AgCuCl2 (P3m1, #156) by r2SCAN+rVV10 => calculated smallest valence-to-conduction band separation at the same k-point 0.78 eV
Ba3InB9O18 (P63/m, #176) by hybrid DFT (HSE06) => calculated smallest valence-to-conduction band separation at the same k-point 7.23 eV
CaBe2P2 (P-3m1, #164) by hybrid DFT (HSE06) => calculated smallest valence-to-conduction band separation at the same k-point 2.19 eV
Cs2TiF6 (P-3m1) by hybrid DFT (HSE06) => calculated smallest valence-to-conduction band separation at the same k-point 7.29 eV, volumetric mass density 4.08 g/cc, decomposition energy (negative if stable) -41 meV atom⁻¹; vs experimental value: density = 4.1 g/cm³